* AuSnTb (P63mc), compare: structure: RPBE (remark: 4f levels left out) bandgap computed using the RPBE functional 0.00 eV
* Li4Ni3F12 (P-1): r²SCAN+U mass per unit volume 3.80 g/cm^3, energy relative to the most stable decomposition products 19 meV/atom